First-principles data

compound & space group & case & method & remark & result \\
\hline
Ga2PAs & R3m & neutral P interstitial, 32-atom cell, from the pure elements & DFT-LDA & doubtful: it includes the strain energy of another functional's geometry & ΔEf 3.43 eV \\
PbHfS3 & Pnma & (010) surface, 3.8 Å film & HSE06@PBE & - & electron affinity 3.63 eV \\
ordered Cd0.5Zn0.5Se & P-4m2, No. 115 & neutral Cd-on-Zn antisite (CdZn), (001) biaxial strain ε = +3%, 32-atom cell, relative to the pure elements & PET-OMat-S (machine-learned potential) & - & ΔEf 0.13 eV \\
SnGeSi10 & Pm, No. 6 & - & PET-MAD-S 1.6 (machine-learned potential) & - & heat of formation 0.05 eV/atom \\